a-InGaZnO4 at a low density of 4.75 g/cm³, O atom (bonded to 1 Ga and 2 Zn at 1.80 to 1.89 Å), defect-free, melt-quenched sample 8 / HSE06 on r²SCAN geometries (remark: such values missed their lab check; a learned potential made the glass) / quadrupole coupling C_Q of ¹⁷O 3.76 MHz
amorphous mixed oxide of indium, gallium and zinc in the atomic proportions 10:1:1, O atom (bonded to 3 In; 3.69 Å from the defect) at an O vacancy (charge 0; the missing O was bonded to 3 In; nearest metals In at 1.4 Å, In at 2.1 Å, In at 2.2 Å, In at 3.2 Å and In at 3.6 Å) / HSE06 on r²SCAN geometries (remark: such values missed their lab check; a learned potential made the glass) / quadrupole coupling C_Q of ¹⁷O 4.56 MHz
amorphous In-Ga-Zn oxide (In:Ga:Zn = 1:3:6), O atom (bonded to 1 Ga and 3 Zn at 1.86 to 2.23 Å), defect-free, quenched sample 1 / r²SCAN with semicore states (remark: such values missed their lab check; a learned potential made the glass) / quadrupole coupling C_Q of ¹⁷O -3.17 MHz
amorphous mixed oxide of indium, gallium and zinc in the atomic proportions 2:1:1, O atom (bonded to 2 In and 1 Ga at 1.85 to 2.26 Å), defect-free, melt-quenched sample 4 / r²SCAN with semicore states (remark: such values missed their lab check; a learned potential made the glass) / quadrupole coupling C_Q of ¹⁷O 5.31 MHz
amorphous mixed oxide of indium, gallium and zinc in the atomic proportions 5:1:6, O atom (bonded to 1 In and 2 Zn; 3.60 Å from the defect) at interstitial H (charge -1; as H on metal; nearest metals In at 1.9 Å, In at 2.0 Å, In at 2.2 Å, Zn at 2.9 Å and In at 3.5 Å) / HSE06 on r²SCAN geometries (remark: such values missed their lab check; a learned potential made the glass; usually not the lowest form at this charge; includes a lasting rearrangement of the glass; the sign means little, as η is near 1) / quadrupole coupling C_Q of ¹⁷O -3.23 MHz
amorphous In-Ga oxide (In:Ga = 1:1), O atom (bonded to 2 In and 2 Ga; to 1 In and 2 Ga without the defect; 2.53 Å from the defect) at interstitial H (charge -1; as H on metal; nearest metals In at 1.8 Å, Ga at 2.3 Å, Ga at 2.9 Å, In at 3.0 Å and Ga at 3.2 Å) / HSE06 on r²SCAN geometries (remark: such values missed their lab check; a learned potential made the glass; usually not the lowest form at this charge) / quadrupole coupling C_Q of ¹⁷O 2.61 MHz